CaPdAu (C2/m), neutral Au(Ca) defect, 36-atom cell, chemical potentials of the pure elements
functional: GGA-PBEsol
defect formation enthalpy ΔHf: 1.2 eV

ZrSe3 (P2_1/m), Ti(Se) defect (site 3 of 3), 1 of 24 replaced
functional: rVV10
remark: doubtful
ΔE_sub: 2.2 eV

ScNbCo4 (F-43m), neutral V(Sc) defect, 24-site supercell
functional: vdW-DF-cx
mean density of states in a window of roughly ±0.4 eV centred on EF: 1.335 states/eV per atom

chalcopyrite AgAlTe2, substitutional vanadium impurity at the Ag site, 1 of 8 replaced
functional: r²SCAN
M_tot per cell: 4 μ_B
max. atomic spin moment ms: 3.086 μ_B

HfB12 (Fm-3m), (001) surface, 3.7 Å film
functional: r²SCAN
work function Φ: 6.1 eV

Ta2O5 (Cmmm), Ce substituting for Ta, 1 in 12
functional: r²SCAN
remark: doubtful
ΔE_sub: 2.2 eV

CaRh6Ge3Sb (P-6m2), Sn(Ge) defect, 1 of 9 replaced
functional: r²SCAN+rVV10+SOC
mean density of states in a window of roughly ±0.4 eV centred on EF: 0.389 states/eV per atom

V3Al (Cmmm)
functional: GGA-PBEsol
mean density of states in a window of roughly ±0.2 eV centred on EF: 1.175 states/eV per atom
mean magnitude of the group velocity on the Fermi surface: 2.820 10⁵ m/s

HfZrWTiTe8 (C2)
functional: rev-vdW-DF2
average volume per atom: 27 Å3/atom

Mo4Cr5 (I4/mmm), (110) slab, film 12.6 angstroms in thickness
functional: HSE
calculated bandgap: 0.0 eV

Nb4AlC2P (P-6m2), (11-20) slab, film 6.4 angstroms in thickness
functional: BEEF-vdW
mean density of states in a window of roughly ±0.2 eV centred on EF: 0.690 states/eV per atom

SrZnBiSb (I4/mmm), (100) slab, film 4.5 angstroms in thickness
functional: GGA-PBEsol
γ_surf: 0.6 J/m^2

Hf2NiAl3 (P63/mmc), Zr substituting for Hf, 1 in 12
functional: r²SCAN
mean density of states in a window of roughly ±0.4 eV centred on EF: 0.776 states/eV per atom

Na2AgCl3 (Immm), (001) surface, 11.7 Å film
functional: r²SCAN
ionization potential: 5.2 eV

Ti6NbMoC4 (R3m), neutral Nb(Ti) defect (site 2 of 2), 24-atom cell, chemical potentials of the pure elements
functional: HSE
remark: doubtful: it includes the strain energy of another functional's geometry
defect formation enthalpy ΔHf: 0.3 eV

GaBAs2 (P3m1)
functional: HSE
calculated minimum direct band gap: 0.869 eV